Simulation summary

We ran r2SCAN on HSE06 geometries on a Zr(Hf)-N(O) pair in polar orthorhombic HfO2 [Pca2_1] (charge 0, spin 1/2, on the O site with 3 Hf at a mean 2.10 Å, about C1 symmetry, nucleus: Zr with 6 O at 2.04 to 2.24 Å and 1 N at 2.19 Å, part of the defect, 2.19 Å from the atom with the most spin) (remark: the isotropic part is numerically unsure by about 3 MHz; the electron may be partly the host's own; the isotropic part lacks core polarization; in a test radical the isotropic part was over 25% off the all-electron value) and found that its ⁹¹Zr Fermi contact term A_iso is 10.2 MHz.

When the band of the Ru-F stretch of F bonded to Ru and W (mixed with the skeletal bend at W bonded to five F and O; 2 modes per cell) at the reacting site after the step WF6 → WF5* + F* on Ru(0001) surface with a (2×2) overlayer of O in hcp hollows at 0.25 ML coverage (1.0 nm² cell) is calculated with r2SCAN+rVV10 (remark: such values missed their lab check in r2SCAN+rVV10; the product may have lower forms), the ω_harm (lowest mode of the band) is 301 1/cm and the highest harmonic frequency in the band is 330 1/cm.

We ran LDA on rescaled PBEsol geometries on the (11 -1 1) facet of Co [Fm-3m] (unreconstructed, vicinal to (100)) (remark: not checked against measurements) and found that its E_vac − EF is 5.02 eV.

We ran ωB97M-V/SMD//B3LYP-D4 with no outer waters on the aqueous equilibrium [CeF(H2O)7]³⁺ + F⁻ ⇌ [CeF2(H2O)7]²⁺ (remark: this method missed its lab check; the method's mean absolute error on like measurements is 9.3 log units) and found that its log stability constant (log₁₀ K) at 25 °C is 23.3 and its standard Gibbs free energy of reaction at 25 °C is -133.2 kJ mol⁻¹.

We ran transition-state theory on r2SCAN+rVV10 on the reaction SiH3Cl(g) → SiH2Cl* + H* (dissociative adsorption) at the two atoms of the upper terrace's last dimer (bare Si and bare Si) on stepped Si(001)-(2×1) with rebonded SB steps, H-terminated except at the reaction site (4.73 nm² cell) (remark: this method missed its lab check on barriers) and found that its log10 of the rate constant in s⁻¹ from the adsorbed state at 800 °C is 9.7.

When F on O's site next to La on Hf's site in HfZrO4 [Pc] (polar orthorhombic phase, Hf and Zr in alternate (001) planes, charge +1, spin 1/2, on the O site with 1 Hf and 2 Zr at a mean 2.11 Å, about C1 symmetry) is calculated with PBEsol on HSE06 geometries (remark: a lower, rearranged state exists), the spin population summed over all F atoms is 0.00 electrons, the spin population summed over all Hf atoms is -0.01 electrons, the spin population summed over all La atoms is 0.04 electrons, the spin population summed over all O atoms is 0.98 electrons and the spin population summed over all Zr atoms is 0.00 electrons.

We ran harmonic free energies on r2SCAN+rVV10//rev-vdW-DF2 on RuAl(110) slab with Al/Ru termination and a NH3 adsorbate layer (1.01 nm² cell) (remark: not checked against measurements; rough, and ignores reactions) and found that its equilibrium surface coverage at 200 °C under 10 Pa of NH3 is 1.0 per nm², its equilibrium surface coverage at 300 °C under 10 Pa of NH3 is 0.0 per nm² and its equilibrium surface coverage at 400 °C under 10 Pa of NH3 is 0.0 per nm².

When the etch step *Ga + *OH + HBr(g) → *Ga-Br + H2O(g) (HBr turning OH into H2O) on hydroxylated β-Ga2O3(010) slab with a terminal OH density of 5.8 nm⁻² and a bridging OH density of 5.8 nm⁻² (1.37 nm² cell) is calculated with HSE06-D3(BJ)//r2SCAN+rVV10 (remark: not checked against measurements; a better way to the gas may need less), the energy required to desorb the volatile reaction product is 1.25 eV.

We ran r2SCAN+rVV10 on the etch step (*Ge)2(*GeH)GeF + F2(g) → (*Ge)(*GeH)GeF2 + *GeF (F2 breaking the Ge-Ge back bond) on H-terminated Ge(100)-(2×1) (one H per dimer atom) (1.28 nm² cell) (remark: not checked against measurements) and found that its relative energy of the product (separated reactants = 0) is -5.99 eV.

When Ru on Al's site in wurtzite AlN [P63mc] (charge -1, spin 1, about C3v symmetry, nucleus: Al with 4 N at 1.85 to 1.92 Å, 2.92 Å from the atom with the most spin, mean of 3 alike) is calculated with HSE06 (remark: the ground state is unsure), the spin density integrated over the atom's Voronoi cell is 0.001 electrons.

We ran RPBE at r2SCAN's lattice on Al on Zn's site next to P on Te's site in ZnTe [F-43m] (charge 0, C3v symmetry) (remark: the defect has a further local mode, which wasn't calculated; further local modes may be missing) and found that its Al-P bond distance at the defect in the 64-site cell with one k-point is 2.343 Å.

We ran r2SCAN+rVV10//rev-vdW-DF2 on the reaction Ni(CO)4* → Ni(CO)3* + CO* on Ni-terminated δ-Ni2Si(100) (axes b < a < c) precovered with 22.9 Ni per nm² (1.05 nm² cell) (remark: the same calculation in rev-vdW-DF2 missed its lab check on clean surfaces' barriers; may include the slab's own magnetism; it may split as it lands; the top lies below the separated reactants or products) and found that its activation energy from the adsorbed reactant is -0.01 eV.

When the near-interfacial Se_Si defect with H incorporated in SiO2-on-Si(001) (3.7 Å into the Si from interface 1) is calculated with HISS (remark: one site in one model; not checked against measurements), the passivation energy E_pass vs. molecular H2 (EF = Ev + Eg/2 of Si, exothermic if negative) is -0.46 eV.

We ran B3LYP-D4/C-PCM on the intermediate minimum along the reaction coordinate for Ga–N scission by H2SO4 in the water-solvated GaN model cluster Ga(OH)2(H2O)-NHGa(OH)2(H2O) (3 further explicit waters, etchant at 1 mol/L, its parts already together, a path on which the metal first binds the new group; at this point: with the bond whole and a new group other than water on the metal) and found that its Ga–N(leaving group) distance is 2.004 Å.

When pristine GaAs(110) after adsorption of 6.7 HCl/nm² (1.35 nm² cell) is calculated with r2SCAN+rVV10 (remark: a rebuilt layer, which a real surface needn't reach), the pre-modification mean Bader charge of surface Ga that becomes bonded to 1 added Cl is 0.70 e, the mean QTAIM (Bader) atomic charge of surface Ga in the modified surface, 1 added Cl attached is 1.03 e, the mean Ga–As back-bond length before modification, for back bonds that stay intact, surface Ga bonded to 1 of the added Cl is 2.438 Å and the mean Ga–As back-bond length after modification, intact back bonds of surface Ga bonded to 1 added Cl is 2.432 Å.

When CHC(CF3)O* → CC(CF3)O* + H* on Ir(100) is calculated with harmonic transition-state theory on RPBE//rev-vdW-DF2, the log10 of the forward rate constant in s⁻¹ at 200 °C is 5.3, the log10 of the forward rate constant in s⁻¹ at 300 °C is 6.7, the log10 of the forward rate constant in s⁻¹ at 400 °C is 7.7 and the log10 of the backward rate constant in site⁻¹ s⁻¹ at 300 °C and unit coverages is 6.6.

When polar orthorhombic (Pca21) Hf0.75Zr0.25O2 with Sc on 12.5% of the cation sites and compensating vacancies on 3.12% of the O sites (stress-free, one quasi-random Hf21Zr7Sc4O62 cell) is calculated with LDA (remark: not checked against measurements; the polar phase is strongly distorted), the BH is 228 GPa and the G_VRH is 94 GPa.

When Pd6 supported on trimethylsilylated α-cristobalite SiO2(101) with OSiMe3 and OH surface densities of 2.4 and 2.4 nm⁻², respectively (lowest form found, unreacted with the surface) is calculated with PBEsol (remark: the same calculation in r2SCAN+rVV10 missed its lab check; may include a change of the surface itself; an atom lies within the surface; rests on an intact structure that is metastable against reacting with the surface), the energy gain per atom on clustering of isolated adatoms (positive if clustering is favorable) is 0.57 eV, the fragmentation energy into adsorbed clusters of 4 and 2 atoms is 1.63 eV and the fragmentation energy into adsorbed clusters of 3 and 3 atoms is 2.34 eV.

We ran PBEsol on r2SCAN+rVV10 geometries on a shorted capacitor of tetragonal (P4mm) PbTiO3 (001) between RuO2-ended SrRuO3(001) electrodes (17 cation planes thick, ending in PbO, cubic perovskite SrRuO3 strained to fit the film, abrupt single-domain model, with Ca in place of all the outermost cations at its top interface, polarized away from the top interface) (remark: not checked against measurements; sensitive to spin; a band edge is near the Fermi level in r2SCAN+rVV10, so carriers may spill into the film) and found that its electric field across the film thickness (negative when opposing the polarisation) is -3.9 MV/cm.

We ran LAK on r2SCAN geometries on an O atom (bonded to 1 Ga and 3 Zn; 3.76 Å from the defect) at an O vacancy (charge +2; the missing O was bonded to 4 Zn; nearest metals Zn at 2.1 Å, Zn at 2.4 Å, Zn at 2.5 Å, Zn at 2.5 Å and Zn at 3.0 Å) in amorphous oxide of Ga and Zn in the atomic ratio 1:5 (remark: such values missed their lab check; a learned potential made the glass) and found that its ¹⁷O quadrupole coupling C_Q (eQV_zz/h) is -1.95 MHz.

When Zr on Y's site next to a vacancy of Y in cubic Y2O3 [Ia-3] (charge -2, on the Y site with 6 O at 2.28 Å and the Y site with 6 O at 2.25 to 2.33 Å, atom: O with 3 Y at 2.13 to 2.24 Å, 2.6 Å from the defect) is calculated with r2SCAN ΔSCF (remark: such values missed their lab check), the O 1s core-level shift relative to the perfect crystal is -1.26 eV, the initial-state contribution to the O 1s core-level shift relative to the perfect crystal is -1.25 eV and the final-state contribution to the O 1s core-level shift relative to the perfect crystal is -0.01 eV.

We ran ωB97X-D3(BJ) on the gas-phase ligand exchange IrCl(CO)3 + SiH(CH3)3 → IrH(CO)3 + SiCl(CH3)3 and found that its TS entropy at 298 K and 1 bar relative to separated reactants (singlet pathway, step 2 of 2) is -186.2 J/(mol K) and its ZPE(TS) − ΣZPE(separated reactants) for step 2 of 2 on the singlet path is 4.5 kJ mol⁻¹.

When an O atom (bonded to 2 Ga and 2 Zn at 1.84 to 2.09 Å) in amorphous In-Ga-Zn oxide (In:Ga:Zn = 1:2:1) (defect-free, quenched sample 5) is calculated with LAK on r2SCAN geometries (remark: such values missed their lab check; a learned potential made the glass), the ¹⁷O quadrupole coupling C_Q (eQV_zz/h) is -2.51 MHz.

When an O atom (bonded to 3 Al at 1.80 to 1.90 Å; 2.8 Å from the defect's centre; 1.0 Å into the amorphous Al2O3 from the interface) at an O vacancy with added F (charge +1; 0.9 Å into the amorphous Al2O3 from the interface) in a stack of non-crystalline Al2O3 layer over a non-crystalline InGaZnO4 underlayer is calculated with HSE06 ΔSCF (remark: atoms' shifts narrowly missed their lab check; one small model of the interface; includes a wider rearrangement of the stack; atoms move off their sites), the O 1s BE shift vs. the same atom without the defect is 1.68 eV.

When the Pd(i) defect in tetragonal PbTiO3 is calculated with r2SCAN with HSE06 band edges (remark: a lower state may be missing; a further charge may be stable), the highest stable charge state is 2 e and the minimum stable charge q_min is 0.00 e.

We ran r2SCAN-D4//ωB97X-D3(BJ) on the protolytic elimination of HF from GaF3 + H2O2 to form Ga(OOH)F2 in the gas phase and found that its reaction enthalpy ΔHr (298 K) is 20.8 kJ mol⁻¹.

We ran HSE06 on r2SCAN+rVV10 geometries on rock salt AlN with Ca on 16.7% of the cation sites and Sn on 16.7% of the cation sites (stress-free, one quasi-random Al32Ca8Sn8N48 cell) (remark: the same calculation in r2SCAN+rVV10 missed its lab check) and found that its energy referenced to the wurtzite polymorph is 354.5 meV per formula unit.

We ran r²SCAN on the Ni(Ti) defect in Pb2ZrTiO6 [R3m] and found that its N_unpaired (q = +2) is 0.0, its N_unpaired (q = 0) is 0.0, its N_unpaired (q = -1) is 1, its N_unpaired (q = -2) is 2, its N_unpaired (q = -4) is 0.0 and its Ni local moment for q = -1 (PAW sphere) is 0.90 Bohr magnetons.

We ran PBE0-D3(BJ)//ωB97X-D3(BJ) on gaseous SiH2(PH3) (name: dihydrido(phosphine)silicon) (remark: not checked against measurements) and found that its adiabatic electron affinity (AEA) with the anion as a loose complex of fragments is 0.23 eV and its anion vertical detachment energy (anion consists of loosely bound fragments) is 1.36 eV.

When a Mg(Al)-Ge(Al) pair in α-Al2O3 [R-3c] (in its lowest form at each charge) is calculated with DD-r2SCAN (remark: the supercell may bias an open shell's anisotropy; not checked against measurements), the dE_f/dε_∥ ((001) biaxial strain, tension positive, charge state +1, EF = E_VBM) is -93 meV/%, the strain derivative of the defect formation energy for uniaxial stress along [100] (tensile strain positive), charge state +1, EF at the VBM, minimum over defect orientations is -58 meV/% and the maximum strain derivative of the defect formation energy over orientations, uniaxial tension along [100], charge state +1, Fermi level at the VBM is 2 meV/%.

When gaseous MoCpCl(CO)3 (name: tricarbonylchloro(cyclopentadienyl)molybdenum) is calculated with binary-encounter-Bethe (BEB) theory on G0W0 levels//ωB97X-D3(BJ) (remark: not checked against measurements), the σ_max (total electron-impact ionization) is 30.0 Å² and the electron energy at the ionization cross section maximum is 76 eV.

We ran r2SCAN with semicore states on an O atom (bonded to 3 In and 1 Ga at 1.86 to 2.54 Å) in amorphous In-Ga-Zn-O (In:Ga:Zn = 3:1:1) (defect-free, quenched sample 8) (remark: such values missed their lab check; a learned potential made the glass) and found that its ¹⁷O quadrupole coupling C_Q (eQV_zz/h) is 3.78 MHz.